Crystal & Space group & System & Method & Remark & Result \\
\hline
Cu2SiO3 & Cmc21 & (110) surface, 4.7 Å film & HSE & - & electron affinity 4.0 eV \\
Fe$_{5}$Ir$_{4}$ & I4/mmm & (100) face, d$_{slab}$ = 7.8 Å & optPBE-vdW & - & N(E) within ~0.2 eV of E$_{F}$ 1.563 states/eV per atom; spin polarisation near the Fermi level -17.93 %; highest spin moment of any atom 2.937 Bohr magnetons \\
SnHgRb2Te4 & No. 121 & Cs-on-Rb substitution (Cs_Rb), on 1 of 8 sublattice sites & SevenNet-l3i5+D3(BJ) (machine-learned potential) & - & substitution energy E$_{sub}$ 0.0 eV \\
Mo$_{12}$PtSi$_{3}$ & Pmmm & neutral molybdenum-site vacancy ($\mathrm{V_{Mo}}$) (site 5 of 5), 32-atom supercell, elemental reference states & r²SCAN & - & energy of formation 2.7 eV \\
LaRu$_{2}$NiGa$_{4}$ & R-3m & - & r²SCAN & - & cell parameter a 4.197 Å; lattice constant c 26.62 Å; volumetric mass density 8.327 g/cc; average nearest-neighbor distance ⟨d$_{NN}$⟩ 2.577 Å; smallest interatomic separation 2.465 Å \\
CsKTeSe & P3m1 & - & TASK & - & harmonic mean of the directional hole effective masses 2.569 m_e \\
HfZrCSb & P-3m1 & (11-20) face, d$_{slab}$ = 6.8 Å & GGA-PBEsol & - & N(E) within ~0.2 eV of E$_{F}$ 0.506 states/eV per atom \\
Rb$_{2}$KTeH & P4/mmm & bismuth replacing tellurium ($\mathrm{Bi_{Te}}$), 1-in-8 replacement & optB86b-vdW & doubtful: it includes the strain energy of another functional's geometry & substitution energy E$_{sub}$ 2.5 eV \\
Ni3Cu4 & C2/m & - & PET-OMat-S (machine-learned potential) & - & enthalpy of formation 0.1 eV atom⁻¹ \\
GaS & Pnnm & Se substituting for S, 1 in 16 & r²SCAN & - & cell parameter a 5.505 Å; cell parameter along the b axis 9.143 Å; lattice constant c 3.664 Å; average nearest-neighbor distance at the 3-coordinate dopant site 2.433 Å; change in average atomic volume 0.981 % \\
InAl2As3 & Cc & B substituting for Al (site 1 of 2), 1 in 12 & r²SCAN+rVV10 & doubtful: it includes the strain energy of another functional's geometry & substitution energy E$_{sub}$ 2.2 eV \\
WSTe & F-43m & - & SCAN+rVV10 & - & calculated band gap E$_{g}$ 0.0 eV \\
Pb$_{3}$Te$_{2}$Br$_{2}$ & P-1 & - & PET-MAD-S 1.6 (machine-learned potential) & - & volume per atom 39 Å³/atom \\
MgHfAl$_{2}$ & P4/mmm & copper replacing magnesium ($\mathrm{Cu_{Mg}}$), 1-in-8 replacement & r²SCAN & - & substitution energy E$_{sub}$ -0.3 eV \\
NbTi$_{2}$SiC$_{4}$ & P3m1 & (11-20) face, d$_{slab}$ = 8.1 Å & optB88-vdW & - & calculated band gap E$_{g}$ 0.0 eV \\
Ca$_{4}$PdO$_{6}$ & R-3c & magnesium replacing calcium ($\mathrm{Mg_{Ca}}$) (6-fold site), 1-in-16 replacement & r²SCAN+D3(BJ) & - & substitution energy E$_{sub}$ 0.7 eV \\